Computed values

| Compound | Symmetry | System | Functional | Remark | Result |
|---|---|---|---|---|---|
| (010)-oriented AsIn$_3$NSb surface | Cm | 4.1 Å film | DFT (LDA) | - | EA 3.70 eV |
| ZrGeO4 | I41/a | Fe substituting for Ge, 1 in 8 | TASK | - | net magnetic moment of the simulation cell (spin only) 3.981 Bohr magnetons; maximum site-projected spin moment 3.496 Bohr magnetons |
| Ca3N | P63/mcm | neutral N vacancy, 24-atom cell, Ca-rich | hybrid DFT (HSE06) | doubtful: it includes the strain energy of another functional's geometry | E$_{form}$ 0.17 eV |
| HgMgSe$_2$ | P1 | Li atom occupying a Hg lattice site (site 1 of 2), 1 in 8 | PET-OMat-S+D3(BJ) (machine-learned potential) | - | substitution energy E$_{sub}$ -1.22 eV |